First-principles data

Crystal  Space group  System  Functional  Remark  Result
m-HfO2  -  O vacancy defect adjacent to H at an interstitial site, charge -1, on the O site with 4 Hf at 2.14 to 2.25 Å, atom: Hf with 1 H at 1.97 Å and 6 O at 2.07 to 2.28 Å, 2.0 Å from the defect  HSE06 ΔSCF on r2SCAN geometries  such values missed their lab check, which had only other elements; the frozen core may make Hf's shifts 10 to 20% too large  Hf 4f binding energy shift with respect to the pristine bulk -1.28 eV
Hf0.5Zr0.5O2/SiO2/Si(001)  -  Hf atom (bonded to 7 O at 2.00 to 2.56 Å; 2.0 Å into the amorphous Hf0.5Zr0.5O2 from the SiO2/Hf0.5Zr0.5O2 interface nearest the channel's lower face) in a stack  r2SCAN ΔSCF on HSE06 geometries  atoms' shifts narrowly missed their lab check; one small model of the interface; a final state kept from drawing electrons into an empty level; the frozen core made Hf's shifts 21% too large in test molecules  ΔE_B(Hf 4f) referenced to the average line position inside the a-Hf0.5Zr0.5O2 layer -0.07 eV
monoclinic-phase (001) HfO2 on top of a-SiO2  -  Hf atom (bonded to 7 O at 2.04 to 2.21 Å; 3.4 Å from the defect's centre; 4.1 Å into the monoclinic HfO2 from the interface) at interstitial H (charge +1; 4.8 Å into the monoclinic HfO2 from the interface) in a stack  r2SCAN ΔSCF on HSE06 geometries  atoms' shifts narrowly missed their lab check; one small model of the interface; the frozen core made Hf's shifts 21% too large in test molecules  Hf 4f CLS vs. the average BE in the defect-free m-HfO2 interior 0.18 eV
monoclinic HfZrO4  Pc  O-site N adjacent to Hf-site Si, polar orthorhombic phase, Hf and Zr in alternate (001) planes, charge -1, on the O site with 2 Hf at 2.12 to 2.24 Å and 2 Zr at 2.15 to 2.26 Å, atom: Hf with 6 O at 2.03 to 2.29 Å and 1 N at 2.23 Å, 2.2 Å from the defect  PBEsol ΔSCF on r2SCAN geometries  such values missed their lab check, which had only other elements; the frozen core may make Hf's shifts 10 to 20% too large  Hf 4f binding energy shift with respect to the pristine bulk -0.44 eV
amorphous HfO2 on an amorphous Al2O3 substrate  -  Hf atom (bonded to 1 H at 1.98 Å and 6 O at 2.03 to 2.30 Å; bonded to the added H; 5.7 Å into the amorphous HfO2 from the interface) at interstitial H (charge -1; 4.2 Å into the amorphous HfO2 from the interface) in a stack  HSE06 ΔSCF  atoms' shifts narrowly missed their lab check; one small model of the interface; includes a wider rearrangement of the stack; the frozen core made Hf's shifts 21% too large in test molecules  ΔBE (Hf 4f, same atom, with defect minus without) -0.24 eV
TiN(001)/a-HfO2/TiN(001) MIM structure with 5.2 added oxygen atoms per nm²  -  Hf atom (bonded to 7 O at 2.04 to 2.27 Å; bonded to the added O; 3.2 Å into the amorphous HfO2 from the electrode's outer plane) at interstitial O (1.5 Å into the amorphous HfO2 from the electrode's outer plane) in a stack  LAK ΔSCF on r2SCAN geometries  atoms' shifts narrowly missed their lab check; one small model of the interface; the stack has a lower, rebuilt form; includes a wider rearrangement of the stack; atoms move off their sites; the frozen core made Hf's shifts 21% too large in test molecules  ΔBE (Hf 4f, same atom, with defect minus without) -0.15 eV
orthorhombic Hf0.5Zr0.5O2(100)/amorphous SiO2 stack  -  Hf atom (bonded to 6 O at 2.07 to 2.32 Å; 1.9 Å from the defect's centre; 1.4 Å into the orthorhombic Hf0.5Zr0.5O2 from the interface) at an O vacancy (charge 0; 0.4 Å into the orthorhombic Hf0.5Zr0.5O2 from the interface) in a stack  PBEsol ΔSCF on HSE06 geometries  atoms' shifts narrowly missed their lab check; one small model of the interface; the alloy is an ordered stand-in; the frozen core made Hf's shifts 21% too large in test molecules  ΔBE (Hf 4f, same atom, with defect minus without) -0.48 eV; initial-state contribution to the Hf 4f core-level shift relative to the same atom without the defect 0.01 eV; final-state relaxation contribution to the Hf 4f BE shift vs. the same atom with no defect -0.49 eV